We ran BLYP on PbF2 (Fm-3m) and found that its lowest optical-branch frequency at the BZ center (negative for an imaginary mode) is 96.69 cm-1, its ⟨ε∞⟩ is 3.159, its static refractive index n(0) averaged over directions is 1.778 and its birefringence n∥ − n⊥ relative to the optic axis is 0.000. In the lab, PbF2 (Fm-3m) shows an electronic permittivity of 2.9 (fluorite, approximate value) and a refractive index of 1.7415 (cubic, single crystal, at 1000 nm). We ran rev-vdW-DF2 on hexagonal WC (P-6m2) (strained +3.6% in shear between [1-100] and [11-20]) and found that its lowest optical-branch frequency at the BZ center (negative for an imaginary mode) is 585.3 cm-1. We ran PBE on wurtzite BP ([11-20] axis strained uniaxially by -3%) and found that its lowest optical-branch frequency at the BZ center (negative for an imaginary mode) is 215.3 cm-1. We ran PBE+D3(BJ) on orthorhombic SiS2 (Ibam) and found that its lowest optical-branch frequency at the BZ center (negative for an imaginary mode) is 84.95 cm-1, its ⟨ε∞⟩ is 4.287 and its static refractive index n(0) averaged over directions is 2.070. We ran PBEsol on MgIn3 (Pm-3m) and found that its lowest optical-branch frequency at the BZ center (negative for an imaginary mode) is 70.44 cm-1. When ordered Hg0.5Zn0.5Te (P3m1) is calculated with PBE, the lowest optical-branch frequency at the BZ center (negative for an imaginary mode) is 45.37 cm-1. We ran PBE on Li2O (Fm-3m) and found that its lowest optical-branch frequency at the BZ center (negative for an imaginary mode) is 427.4 cm-1. We ran PBEsol on Rb2MgC2O6 (R-3m) and found that its lowest optical-branch frequency at the BZ center (negative for an imaginary mode) is 70.93 cm-1, its ⟨ε∞⟩ is 2.671, its static refractive index n(0) averaged over directions is 1.635 and its birefringence n∥ − n⊥ relative to the optic axis is -0.170. We ran PET-MAD-S 1.6 (machine-learned potential) on Ti3Mo3C2N4 (P-3m1) and found that its lowest optical-branch frequency at the BZ center (negative for an imaginary mode) is 90.32 cm-1. When NiFe2 (Fm-3m) is calculated with RPBE, the lowest optical-branch frequency at the BZ center (negative for an imaginary mode) is 217.6 cm-1. We ran EAM (force field) on PdCo2Pt3Ni2 (P4mm) and found that its lowest optical-branch frequency at the BZ center (negative for an imaginary mode) is 51.10 cm-1. When ordered Ge0.375Si0.625 (Cmm2) (+1.6% axial strain along [010] at fixed cross-section) is calculated with r²SCAN, the lowest optical-branch frequency at the BZ center (negative for an imaginary mode) is 100.6 cm-1. When ordered InSe0.25S0.75 (P3m1) is calculated with PET-MAD-S 1.6+D3(BJ) (machine-learned potential), the lowest optical-branch frequency at the BZ center (negative for an imaginary mode) is 21.32 cm-1. When Mg2Sb (Fm-3m) is calculated with PBEsol, the lowest optical-branch frequency at the BZ center (negative for an imaginary mode) is 168.2 cm-1. We ran PET-MAD-S 1.6+D3(BJ) (machine-learned potential) on HfSSe (P3m1) (strained +3% in shear between [1-100] and [11-20]) and found that its lowest optical-branch frequency at the BZ center (negative for an imaginary mode) is 120.0 cm-1. When Sn2GeSi (P-4m2) (+0.5% biaxial strain in the (001) plane) is calculated with PBEsol, the lowest optical-branch frequency at the BZ center (negative for an imaginary mode) is 57.09 cm-1. When MgSiN2 (R3m) (-1.5% equibiaxial strain in (0001)) is calculated with PBE, the lowest optical-branch frequency at the BZ center (negative for an imaginary mode) is 197.7 cm-1 and the ⟨ε∞⟩ is 4.749. When MoSnTe4 (P2/m) is calculated with optB88-vdW, the lowest optical-branch frequency at the BZ center (negative for an imaginary mode) is 32.89 cm-1. When Li2BiF5 (I4/m) is calculated with LDA (remark: doubtful: the cell may not be fully relaxed), the lowest optical-branch frequency at the BZ center (negative for an imaginary mode) is -115.3 cm-1. We ran LDA on InPS4 (I-4) and found that its lowest optical-branch frequency at the BZ center (negative for an imaginary mode) is 84.33 cm-1. We ran PBEsol on ordered Ge0.25Si0.75 (Imm2) ((010) plane strained biaxially by +1.5%, remaining dimensions unchanged) and found that its lowest optical-branch frequency at the BZ center (negative for an imaginary mode) is 73.46 cm-1. We ran PET-MAD-S 1.6 (machine-learned potential) on Mg2PdAl (F-43m) and found that its lowest optical-branch frequency at the BZ center (negative for an imaginary mode) is 120.7 cm-1. When BaTiO3 (Amm2) ((010) plane strained biaxially by -4.5%, remaining dimensions unchanged) is calculated with PBE, the lowest optical-branch frequency at the BZ center (negative for an imaginary mode) is 163.7 cm-1, the ⟨ε∞⟩ is 6.033 and the static refractive index n(0) averaged over directions is 2.456. When unstrained BaTiO3 (P4mm) is measured, the electronic permittivity is 5.8 (square of refractive index). When unstrained BaTiO3 (orthorhombic, Amm2) is measured, the refractive index is 2.395 (at 589 nm, least principal value). We ran SevenNet-l3i5 (machine-learned potential) on Na3AgO3 (P4_2/mnm) and found that its lowest optical-branch frequency at the BZ center (negative for an imaginary mode) is 58.62 cm-1.